First-principles data

| crystal | space group | system | method | result |
|---|---|---|---|---|
| Sn4S5Se3 | P3m1 | sheet, 1 layer | MACE-MPA-0+D3(BJ) (machine-learned potential) | formation energy -0.40 eV atom⁻¹ |
| Ti5Ge3 | P63/mcm | neutral O_i, 32-site supercell | GGA-PBE | N(E) within ~0.4 eV of E_F 0.691 states/eV per atom |
| IrCo | R-3m | - | GGA-PBE | total magnetic moment per atom 0.74 Bohr magnetons per atom |
| Ti3Co2PtGeSi2 | Amm2 | - | GGA-PBEsol | mean Pt–neighbor distance (12 nearest neighbors) 2.717 Å |